First-principles data

Compound	Space group	Case	Functional	Work function [eV]
Er₆BeS₅ (10-1) surface	#12	-	DFT-r2SCAN	2.83
marcasite-type NiSe2	Pnnm	(101) surface, no spin	DFT-PBEsol	4.95
ZrIrBi (110) surface	#216	-	DFT-r2SCAN	4.02
Ti6C2N	P42/mnm	(211) surface	DFT-r2SCAN	3.35
FeGe₃ (10-2) surface	#2	-	DFT-r2SCAN	4.50
LaNi₃In₆ (013) surface	#59	non-spin-polarized	DFT-r2SCAN	4.02
AcIr3Zn2	P6/mmm	(30-31) surface	DFT-r2SCAN	3.96
Y₂S (111) surface	#129	-	DFT-r2SCAN	2.75